{"compound": "gaseous RuO2", "system": "name: ruthenium dioxide", "method": "ωB97X-D3(BJ)", "Hirshfeld charge on the Ru atom [e]": 0.73, "Hirshfeld charge on each O atom [e]": -0.36}
{"compound": "gaseous CH2NMe2", "system": "name: dimethylaminomethyl radical", "method": "ωB97M-V//ωB97X-D3(BJ)", "C 2p share of the orbital emptied by vertical ionization [%]": 63, "N 2p share of the orbital emptied by vertical ionization [%]": 27, "H 1s share of the orbital emptied by vertical ionization [%]": 6, "root-mean-square radius of the orbital emptied by vertical ionization [Å]": 1.6}
{"compound": "reaction Rh(C2H4)2Cp(g) + AlI3(g) + 1/2 H2(g) → RhAl(s) + CpH(g) + 2 C2H4(g) + 3/2 I2(g)", "method": "rev-vdW-DF2", "remark": "this method missed its lab check, putting depositions too far uphill", "electronic reaction energy [eV]": 0.91, "reaction free energy with each gas at 1 bar (200 °C) [eV]": -0.50, "reaction free energy with each gas at 1 bar (300 °C) [eV]": -0.78, "reaction free energy with each gas at 1 bar (400 °C) [eV]": -1.06}
{"compound": "beta-gallium(III) oxide", "space_group": "C2/m, #12", "system": "interstitial H, charge state +1, Cs symmetry", "method": "HSE06 at r2SCAN's lattice", "bond length H-O (at the defect) [Å]": 1.053, "distance H···O (to the nearest acceptor that the defect's H faces) [Å]": 1.414}
{"compound": "amorphous In-Ga oxide (In:Ga = 2:1)", "system": "O atom (bonded to 2 In and 1 Ga; 3.26 Å from the defect) at an O vacancy (charge 0; the missing O was bonded to 2 In and 1 Ga; nearest metals In at 1.5 Å, In at 1.8 Å, Ga at 1.9 Å, Ga at 3.5 Å and In at 3.6 Å)", "method": "r²SCAN", "remark": "not checked against measurements; a learned potential made the glass; with the core hole its sign may differ", "initial-state O 1s binding-energy shift (relative to its element's mean in the defect-free film) [eV]": 0.32, "initial-state O 1s binding-energy shift (relative to the same atom without the defect) [eV]": 0.01}
{"compound": "short-circuited SrRuO3/PbTiO3/SrRuO3 (001) capacitor with a tetragonal P4mm film and SrO-terminated electrodes", "system": "17 cation planes thick, ending in TiO2, at -1% biaxial strain, cubic perovskite SrRuO3 strained to fit the film, abrupt single-domain model, at the interface that the polarization points away from", "method": "r2SCAN+rVV10", "remark": "not checked against measurements", "distance from the film's outermost cations to the electrode's first plane [Å]": 2.08, "buckling of the electrode's first plane [Å]": 0.22, "Bader charge of the nearer half of the electrode [e/nm²]": 2.29, "mean Bader charge of the film's outermost O [e]": -1.28, "greatest height of the film's O beyond its outermost cations [Å]": 0.23}
{"compound": "non-crystalline In–Ga–Zn oxide with [In]:[Ga]:[Zn] = 4:1:1", "system": "In atom (bonded to 5 O at 2.10 to 2.29 Å), defect-free quenched configuration #4", "method": "LAK on r2SCAN geometries", "remark": "such values missed their lab check, which had only other elements; a learned potential made the glass", "quadrupole coupling C_Q of ¹¹⁵In [MHz]": 220}
{"compound": "La-doped wurtzite GaN with La on 33.3% of cation sites", "system": "zero stress, one Ga32La16N48 special quasirandom structure (SQS), single-domain", "method": "r2SCAN+rVV10", "remark": "this method missed its lab check", "piezoelectric constant d33 [pm/V]": 13.3, "piezoelectric constant d31 [pm/V]": -8.6, "piezoelectric constant d15 [pm/V]": -22.5, "piezoelectric constant d33,f of a clamped film (along c) [pm/V]": 4.95}